DFT results

Compound  Space group  Functional  Result
monoclinic RhPt3Bi4  P2/m, No. 10  r²SCAN  electrons per atom (filled shells, Rh 4d) 8.5; band centre from the Fermi level (filled shells, Rh 4d) -2.23 eV; electrons per atom (filled shells, Pt 5d) 9.1; band centre from the Fermi level (filled shells, Pt 5d) -3.38 eV; electrons per atom (filled shells, Bi 6s) 1.8; band centre from the Fermi level (filled shells, Bi 6s) -11.21 eV
Sc12CuIn3  P4/mmm  r²SCAN  electrons per atom (filled shells, In 5p) 2.9; band centre from the Fermi level (filled shells, In 5p) -1.88 eV
hexagonal LaNi2Ge  P6_3/mmc, No. 194  r²SCAN  electrons per atom (filled shells, La 5d) 2.1; band centre from the Fermi level (filled shells, La 5d) -2.47 eV; electrons per atom (filled shells, La 4f) 0.2; band centre from the Fermi level (filled shells, La 4f) -1.78 eV; electrons per atom (filled shells, Ni 3d) 8.9; band centre from the Fermi level (filled shells, Ni 3d) -1.99 eV
trigonal TlMgUCl6  P-31c, No. 163  r2SCAN+U  electrons per atom (filled shells, Cl 3p) 5.5; band centre from the valence band top (filled shells, Cl 3p) -4.11 eV
hexagonal Y5ScIn3  P-62m, No. 189  r²SCAN  electrons per atom (filled shells, Y 4d) 2.0; band centre from the Fermi level (filled shells, Y 4d) -1.44 eV; electrons per atom (filled shells, Sc 3d) 1.7; band centre from the Fermi level (filled shells, Sc 3d) -0.92 eV; electrons per atom (filled shells, In 5s) 1.2; band centre from the Fermi level (filled shells, In 5s) -5.69 eV
orthorhombic SrAu10In  Pmmm, No. 47  r²SCAN  electrons per atom (filled shells, Au 5d) 9.8; band centre from the Fermi level (filled shells, Au 5d) -4.52 eV; electrons per atom (filled shells, In 5s) 1.7; band centre from the Fermi level (filled shells, In 5s) -4.61 eV; electrons per atom (filled shells, In 5p) 1.8; band centre from the Fermi level (filled shells, In 5p) -3.66 eV
orthorhombic Mg3AuZn  Imma, No. 74  r²SCAN  electrons per atom (filled shells, Au 5d) 9.8; band centre from the Fermi level (filled shells, Au 5d) -5.19 eV; electrons per atom (filled shells, Zn 3d) 10; band centre from the Fermi level (filled shells, Zn 3d) -7.55 eV
trigonal TlBaScCl6  P-31c, No. 163  r2SCAN+rVV10  electrons per atom (filled shells, Cl 3p) 5.6; band centre from the valence band top (filled shells, Cl 3p) -1.94 eV
Zr3Rh2PtAl3  P-62m  r²SCAN  electrons per atom (filled shells, Zr 4d) 2.9; band centre from the Fermi level (filled shells, Zr 4d) -2.49 eV; electrons per atom (filled shells, Rh 4d) 8.3; band centre from the Fermi level (filled shells, Rh 4d) -3.07 eV; electrons per atom (filled shells, Pt 5d) 9.0; band centre from the Fermi level (filled shells, Pt 5d) -4.41 eV
monoclinic CsTlSiTeSe2  C2/m, No. 12  r2SCAN+rVV10  electrons per atom (filled shells, Cs 5p) 6.0; band centre from the valence band top (filled shells, Cs 5p) -8.08 eV; electrons per atom (filled shells, Tl 6s) 1.9; band centre from the valence band top (filled shells, Tl 6s) -4.33 eV; electrons per atom (filled shells, Tl 6p) 1.0; electrons per atom (filled shells, Si 3p) 2.4
orthorhombic V6CrGe  Amm2, No. 38  r²SCAN  electrons per atom (filled shells, Ge 4p) 3.3; band centre from the Fermi level (filled shells, Ge 4p) -3.78 eV
monoclinic PbPt(PO4)2  C2/m, No. 12  r²SCAN  electrons per atom (filled shells, Pb 6s) 2.0; band centre from the valence band top (filled shells, Pb 6s) -5.59 eV; electrons per atom (filled shells, Pb 6p) 0.7; band centre from the valence band top (filled shells, Pb 6p) -4.13 eV; electrons per atom (filled shells, Pt 5d) 7.6; band centre from the valence band top (filled shells, Pt 5d) -3.88 eV